First-principles data

HSE06 predicts that In on Hf's site next to interstitial H in monoclinic HfO2 (P21/c) (charge -1, spin 1/2, about C1 symmetry, nucleus: Hf with 7 O at 2.07 to 2.25 Å, 3.2 Å from the atom with the most spin) (remark: hardly checked against measurements for such a metal; this charge is never the stable one; the orbital term is left out, and may be large; the isotropic part lacks core polarization) has a Hf-177 isotropic HFCC of -18.3 MHz and a ¹⁷⁷Hf dipolar HFC A_dip (A∥ = A_iso + 2A_dip) of 5.76 MHz.